First-principles data

Q: What does r²SCAN+rVV10 give for melt-quenched amorphous Si (mass density 2.332 g cm⁻³) (remark: a learned potential made the glass)?
A: The E is 125 GPa, the average CN is 3.99, the avg. bond length is 2.353 Å, the formation energy is 0.237 eV per atom and the pressure (p) is 0.65 GPa.